{"compound": "FeIr4In3", "space_group": "P4/mmm", "system": "+2.4% biaxial strain in the (001) plane, other dimensions held", "method": "HSE06", "calculated bandgap energy [eV]": 0.00}
{"compound": "ordered InAs₀.₄P₀.₄Sb₀.₂", "space_group": "P1", "system": "P1 order with 44% unlike pairs", "method": "HSE06", "calculated bandgap energy [eV]": 0.61}
{"compound": "SrSbO3", "space_group": "C2/m", "method": "HSE06", "calculated bandgap energy [eV]": 1.93}
{"compound": "ullmannite-type IrBiS", "system": "-2.4% uniaxial strain along [001]", "method": "HSE06", "calculated bandgap energy [eV]": 1.46}
{"compound": "C5 Mo3 V1 W1", "space_group": "Amm2", "system": "-2% uniaxial strain along [001]", "method": "r2SCAN", "calculated bandgap energy [eV]": 0.00}
{"compound": "Hf6CuTe2", "space_group": "P-62m", "method": "PBEsol", "calculated bandgap energy [eV]": 0.00}
{"compound": "Co2 Sn1 Ti1", "space_group": "P4/mmm", "system": "+1% biaxial strain in the (001) plane", "method": "mBEEF", "calculated bandgap energy [eV]": 0.00}
{"compound": "CoPt4Ni2Cu", "space_group": "P4mm", "method": "optB86b-vdW", "calculated bandgap energy [eV]": 0.00}
{"compound": "Cu1 Ge2 O5", "space_group": "P1̄", "system": "on the lattice of CdGe2O5", "method": "HSE06", "calculated bandgap energy [eV]": 2.98}
{"compound": "Ir1 Ni1", "space_group": "Pm3̄m", "method": "PBEsol+DMFT", "calculated bandgap energy [eV]": 0.00}
{"compound": "Hf2 S6 Sn1", "space_group": "P3̄m1", "method": "HSE06", "calculated bandgap energy [eV]": 1.88}
{"compound": "ordered Ta₀.₇₅Nb₀.₂₅", "space_group": "Cmcm", "method": "mBEEF", "calculated bandgap energy [eV]": 0.00}
{"compound": "Ca1 F5 Ni1", "space_group": "Immm", "method": "HSE06", "calculated bandgap energy [eV]": 3.11}
{"compound": "Co15 Mn1", "space_group": "Pm3̄m", "method": "PBEsol+DMFT", "calculated bandgap energy [eV]": 0.00}
{"compound": "Bi1 F1 O1", "space_group": "R3̄m", "experiment": "Bi1 F1 O1 (P4/nmm): band gap = 3.4 eV", "method": "r²SCANh", "calculated bandgap energy [eV]": 4.27}
{"compound": "La2Cu2AlInGa4", "space_group": "Pmm2", "system": "+0.75% biaxial strain in the (100) plane", "method": "WC+SOC", "calculated bandgap energy [eV]": 0.00}
{"compound": "ordered InBr₀.₈I₀.₂", "space_group": "C2/m", "system": "+3.6% shear strain between [001] and [010]", "method": "LDA", "calculated bandgap energy [eV]": 1.05}
{"compound": "In4 Ir1 Pt3 Sr2", "space_group": "P4̄m2", "method": "HSE06", "calculated bandgap energy [eV]": 0.00}
{"compound": "orthorhombic NiGe", "space_group": "Pnma", "system": "+0.75% shear strain between [010] and [100]", "method": "r2SCAN", "calculated bandgap energy [eV]": 0.00}
{"compound": "Sr2HfO4", "space_group": "I4/mmm", "system": "at 15 GPa", "method": "HSE06", "calculated bandgap energy [eV]": 5.35}
{"compound": "Cu1 Ru3 Ti4", "space_group": "C2/m", "method": "r2SCAN", "calculated bandgap energy [eV]": 0.00}
{"compound": "Ba4 Ge4 Mg1 Sr3", "space_group": "Pm", "system": "+1.5% biaxial strain in the (001) plane", "method": "HSE06", "calculated bandgap energy [eV]": 0.52}
{"compound": "Ga1 In1 Se6 Zn3", "space_group": "R3", "method": "B3PW91", "calculated bandgap energy [eV]": 2.36}
{"compound": "Ag2 Co1 S4 Sn1", "space_group": "I4̄", "system": "-1% biaxial strain in the (001) plane", "method": "PBEsol+DMFT", "calculated bandgap energy [eV]": 1.03}
{"compound": "Ge4 Nb1 Ni4 W3", "space_group": "Pm", "system": "+1.5% biaxial strain in the (001) plane", "method": "vdW-DF-C09", "calculated bandgap energy [eV]": 0.00}
{"compound": "Hf1 Te2", "space_group": "P6₃/mmc", "method": "HSE06+D3(BJ)", "calculated bandgap energy [eV]": 0.00}
{"compound": "NaAlS2", "space_group": "I-42d", "system": "on the lattice of AgAlS2", "method": "HSE06", "calculated bandgap energy [eV]": 4.98}
{"compound": "LiGaCl4", "space_group": "I-4", "method": "r2SCAN", "remark": "doubtful: it relaxed to a cell whose proportions differ from the given one's by over 8%", "calculated bandgap energy [eV]": 5.38}
{"compound": "O", "space_group": "C2/m", "system": "at 4.5 GPa", "method": "r²SCAN+D3(BJ)", "calculated bandgap energy [eV]": 0.90}
{"compound": "MgIn2S4", "space_group": "P63mc", "system": "-1% uniaxial strain along [1-100]", "method": "HSE06@PBE", "calculated bandgap energy [eV]": 1.51}
{"compound": "ordered Sn₀.₅Ge₀.₅Se", "space_group": "C2/m", "system": "+2% uniaxial strain along [0001], other dimensions held", "method": "TM", "calculated bandgap energy [eV]": 0.00}
{"compound": "C4 Hf1 Si1 Ta2", "space_group": "P3m1", "system": "on the lattice of Ta2TiSiC4", "method": "PBEsol", "calculated bandgap energy [eV]": 0.00}